First-principles data

Calculations on O on Se's site in alpha-GeSe [Pnma] (with the pure elements as reservoirs) with r²SCAN+rVV10 with HSE06 band edges (remark: not checked against measurements) yield an E_form (EF at midgap) of -1.22 eV and a ground-state defect charge for EF − EV = Eg/2 of 0.00 e.
With LDA on r²SCAN+rVV10 geometries, we obtain for a shorted capacitor of tetragonal (P4mm) BaTiO3 (001) between Al(001) electrodes (17 cation planes thick, ending in BaO, fcc Al strained to fit the film, abrupt single-domain model) (remark: the same calculation in HSE06 missed its lab check; an electrode reconstructed; sensitive to spin; carriers spilled into the film in r2SCAN+rVV10, so barriers and fields reflect a pinned band edge, not the interface; rough, as the potential in the film isn't linear) an n-type Schottky barrier with polarisation pointing away from the interface of -0.41 eV, an n-type Schottky barrier with polarisation pointing towards the interface of -0.43 eV, a hole Schottky barrier height with polarization pointing away from the interface of 2.14 eV and a hole Schottky barrier height with polarization pointing toward the interface of 2.15 eV.
Calculations on random substitution of ruthenium by fluorine in RuAl [Pm-3m] (6% of Ru sites, equivalent to 2.8 per 100 total lattice sites) with PBEsol (remark: many defects may have changed form on relaxing) yield a typical nearest-neighbour F–F separation of 5.27 angstrom, a typical dNN(F→Ru) of 2.48 angstrom, a typical dNN(F→Al) of 1.98 angstrom, a typical nearest-neighbour Ru–Ru separation of 2.95 angstrom, a typical dNN(Ru→Al) of 2.55 angstrom and a typical nearest-neighbour Al–Al separation of 2.93 angstrom.
With PBEsol, we obtain for S diffusion in bulk fcc Rh (remark: the same calculation in r2SCAN missed its lab check) a total activation energy for diffusion of 2.50 eV.